## monoclinic hafnium(IV) oxide in P21/c, No. 14, substitutional Re on the Hf site, net spin 1 μB at charge -2 and 0 μB at charge -3, in a metastable form at charge -2
HISS results
remark: one charge is never the lowest (negative U); the host also self-traps holes; such values missed their lab check
vertical PL energy, valence band hole captured by the defect at q = -3: 4.69 eV

## β-trisilicon tetranitride, substitutional Ir on the Si site, net spin 1 μB at charge -2 and 0 μB at charge -3, in a metastable form at charge -2
HISS results
remark: the spin is unsure; such values missed their lab check
vertical emission energy for radiative capture of an electron by the defect in charge state -2: 0.65 eV
vertical photoionisation energy for electron release from charge state -3: 3.26 eV
vertical PL energy, valence band hole captured by the defect at q = -3: 3.37 eV
vertical photoionization energy for hole emission from charge state -2: 5.98 eV